Simulation summary

## HfPd₃In₂ (space group P4/mmm, tetragonal)
r²SCAN results
modulus of rigidity: 45 GPa
Young modulus: 121 GPa

## P-3m1 MgO2H2(0001) on R-3c Al2O3(0001)
r2SCAN+rVV10 results
work of separation W_sep: 1.23 J/m2
smallest cross-interface atomic separation: 1.68 Å
interface dipole potential step ΔV: -3.93 eV

## Fm-3m NaCl(100) on P4/nmm LaOCl(001)
r2SCAN+rVV10 results
work of separation W_sep: 0.488 J/m2
smallest cross-interface atomic separation: 2.62 Å
interface dipole potential step ΔV: -0.805 eV

## PtSeS on MoSTe
r2SCAN+rVV10 results
remark: unreliable, as it has next to no gap
interface binding energy: 16.6 meV Å⁻²
interface spacing: 3.61 Å
potential step due to the interface dipole: 0.431 eV

## Fm3̄m sodium chloride (100) grown on Pnma strontium zinc oxide (001), lattice match 2
r2SCAN+rVV10 results
work of separation W_sep: 0.690 J/m2
smallest cross-interface atomic separation: 2.22 Å
interface dipole potential step ΔV: -0.747 eV

## (111) PaNi₂OsBe₂ surface (space group Cmmm, orthorhombic), nonmagnetic calculation
LDA results
surface energy per unit area: 2.66 J/m2

## P6₃/mmc ruthenium(101̄1) grown on P6₃mc aluminum nitride (112̄0)
r2SCAN+rVV10 results
smallest cross-interface atomic separation: 2.08 Å
interface dipole potential step ΔV: 0.874 eV

## Pnma tin monosulfide (100) grown on Pnma copper antimony disulfide (001)
r2SCAN+rVV10 results
work of separation W_sep: 0.415 J/m2
smallest cross-interface atomic separation: 2.64 Å
interface dipole potential step ΔV: -0.276 eV

## Fm3̄m rubidium hydride (100)/P2₁/c arsenic triselenide (010) heterostructure
r2SCAN+rVV10 with HSE06 band edges results
ΔE_v (film relative to the substrate): -0.135 eV
ΔE_c (film relative to the substrate): 1.80 eV

## Zr₉O₁₀ (space group C2, monoclinic)
the RPA on the rivals' mixture (on r2SCAN's orbitals) results
RPA energy with respect to decomposition products: 38 meV per atom

## InₓGa₁₋ₓAs (x = 0.625)–InₓAl₁₋ₓP (x = 0.875) heterointerface on InP(001)
HSE06 + spin-orbit coupling results
ΔE_c (second layer relative to the first layer): 0.544 eV
ΔE_v (first layer relative to the second layer): 0.493 eV
calculated energy gap of the first layer: 0.536 eV
calculated energy gap of the second layer: 1.57 eV

## R3̄m cadmium chloride (0001)/I4̄2d zinc cyanamide (110) heterostructure
r2SCAN+rVV10 with HSE06 band edges results
ΔE_v (film relative to the substrate): -1.64 eV
ΔE_c (film relative to the substrate): -1.70 eV